Computed values

We ran DFT-r2SCAN on Ge1 La1 P1 Ru2 (I4mm) (+2% biaxial (001) strain at constant perpendicular cell length) and found that its average nearest-neighbour interatomic distance is 2.559 angstrom, its shortest Ge–neighbor distance in the first coordination shell is 2.473 angstrom and its d_max from Ge to its first coordination shell is 2.880 angstrom. We ran DFT-r2SCAN on C1 Nb2 Si1 (P6_3/mmc) (at the lattice parameters of Nb2GaC) and found that its electron-phonon resistivity at 300 K is 27 μΩ cm. When NaICl2 (P63/mmc) is calculated with SCAN+rVV10, the electron band mass is 0.61 m₀. When ordered Ba0.5Sr0.5Te (P4/mmm) is calculated with DFT-PBEsol, the atomic volume is 39 A^3/atom. When Pt2 S2 Se3 Te3 Zr2 (Cm) is calculated with MS-PBEl, the near-Fermi-level density of states (DOS, window half-width ≈ 0.4 eV) is 0.205 states/eV per atom. We ran DFT-r2SCAN on Ge4 Ir4 La1 Sr1 (Cmmm) and found that its lowest zone-centre optic mode frequency (negative when imaginary) is 74.11 1/cm. We ran MEAM (force field) on L12 Fe3Pt (Pm-3m) (+2.4% biaxial strain in the (110) plane, other dimensions held) and found that its lowest zone-centre optic mode frequency (negative when imaginary) is 129.8 1/cm. When As4 Ga3 In2 Sb1 (I-4m2) is calculated with PET-MAD-S 1.6 (machine-learned potential) (remark: without LO-TO splitting), the ω_max(Γ) is 258 1/cm.